α-Cr2Ti, (111)-oriented surface, NSP calculation by DFT (r2SCAN) -> work function 3.0 eV
AlCu2Ca2 (space group #71), (110)-oriented surface by DFT (r2SCAN) -> work function 2.6 eV
Al5Pd2 (space group #139), (107)-oriented surface by DFT (PBEsol) -> work function 4.5 eV
CuZrSi (space group #62), (201)-oriented surface by DFT (r2SCAN) -> work function 3.9 eV
Pt5Sr2B2 (space group #123), (113)-oriented surface by DFT (LDA) -> work function 4.2 eV
La3GeSe2 (space group Immm), (010) surface by DFT (r2SCAN) -> work function 2.7 eV
TaW2Co2NiB3 (space group P21/c), (110) surface, no spin by DFT (LDA) -> work function 4.8 eV
In4NiSr (space group #63), (010)-oriented surface, NSP calculation by DFT (r2SCAN) -> work function 4.0 eV
Ga5NiSc (space group #123), (112)-oriented surface, NSP calculation by DFT (r2SCAN) -> work function 4.5 eV
IrTi3O (space group #63), (010)-oriented surface by DFT (r2SCAN) -> work function 3.6 eV
Ru7TiO16 (space group #71), (100)-oriented surface by DFT (r2SCAN) -> work function 5.8 eV
Zn5ReHf6 (space group #65), (100)-oriented surface by DFT (PBEsol) -> work function 4.4 eV
Pt4CuAl (space group Cmmm), (131) surface by DFT (PBEsol) -> work function 5.4 eV
Zn2Ag13 (space group #2), (12-1)-oriented surface by DFT (r2SCAN) -> work function 4.3 eV
CoFe3Ti4 (space group #166), (10-11)-oriented surface by DFT (r2SCAN) -> work function 3.7 eV
Hf2N (space group R-3m), (10-14) surface by DFT (r2SCAN) -> work function 3.5 eV